First-principles data

BiMgCdAlTe2 (space group Imm2) / G0W0 from r²SCAN, with spin-orbit coupling where it matters, averaged at 300 K, over all directions / mean hole mass by G0W0 0.52 mₑ
Sr2LaZnTe2 (space group P-3m1), wavelength: 633, thickness: 10 / r²SCAN, for the best-conducting or the mean polarisation / energy of the lowest plasmon for the best-conducting or the mean polarisation 2.09 eV
triclinic CuLaO8W2 (space group P-1) / r²SCAN / formation energy -2.5 eV/atom
rhombohedral Al6Cu3Y2Zn8 (space group R-3m), (10-11) facet / GGA-PBEsol / work function 4.1 eV